Computed values

Calculations on an O atom (bonded to 1 In, 1 Ga and 1 Zn; 3.28 Å from the defect) at interstitial H (charge -1; as H on metal; nearest metals Ga at 1.6 Å, Zn at 2.4 Å, Ga at 3.3 Å, Zn at 3.4 Å and Zn at 3.5 Å) in reduced-density amorphous InGaZnO4 (ρ = 4.75 g cm⁻³) with r2SCAN meta-GGA (remark: such values missed their lab check; a learned potential made the glass; usually not the lowest form at this charge) yield a ¹⁷O quadrupolar coupling constant C_Q of 4.16 MHz and a ηQ of 0.29.